Computed values

1. free-standing (001) slab of polar orthorhombic (Pca21) Hf0.5Zr0.5O2 with 8 cation layers, polar axis c, Hf and Zr in alternate planes, 1×2 cell, with 1 × (O²⁻ added on the positive face and O²⁻ taken off on the negative face) per 53 Å² cell: r2SCAN+rVV10 (remark: not checked against measurements) average bond length d_avg of O coordinated to 2 metal atoms at the surface with positive polarization charge 1.98 Å, ⟨q_Bader⟩ of O_2c at the positive polar surface -1.27 e, average bond length d_avg of O coordinated to 4 metal atoms at the surface with positive polarization charge 2.24 Å, ⟨q_Bader⟩ of O_4c at the positive polar surface -1.38 e